First-principles data

DFT-HSE06 gives monoclinic Pb3 S1 Sn3 Te5 (Cm) (-2.4% equibiaxial strain in (001), other strain components zero) a calculated lowest direct bandgap of 0.607 eV and a mean in-plane stress (negative in compression) of -2.331 GPa.
HSE06@PBE predicts that beta-Si3N4 (P63/m) (-1.6% uniaxial strain along [0001]) has a calculated lowest direct bandgap of 6.267 eV. Measurements on unstrained Si3N4 (γ, spinel, Fd-3m) find a band gap of 5.05 eV.
DFT-PBEsol gives BaLa2CdS5 (I4/mcm) a calculated lowest direct bandgap of 1.048 eV.
DFT-PBEsol gives hexagonal Cs1 La1 Te2 (P63/mmc) (with the lattice vectors of CsEuTe2) a calculated lowest direct bandgap of 1.787 eV.